Simulation summary

r²SCAN gives CoRh2Se2S2 (Imma) (remark: doubtful: the cell and its end members may not have kept one structure) an alloy formation enthalpy from the Fd-3m parent compounds CoRh2S4 and CoRh2Se4 of 12.70 meV atom⁻¹.